Compound & Symmetry & Case & Theory & Remark & Critical stress σ_c for rigid cleavage, estimated at the r²SCAN peak-stress opening [GPa] \\
\hline
VN & Fm-3m & cleavage on the (110) plane, cut between atomic planes 1.45 Å apart, with V and N outermost on both sides & RPBE on rescaled r2SCAN geometries & not checked against measurements; may be of another magnetic state; in r2SCAN the structure is unstable, or nearly so, even before it's strained & 34.9 \\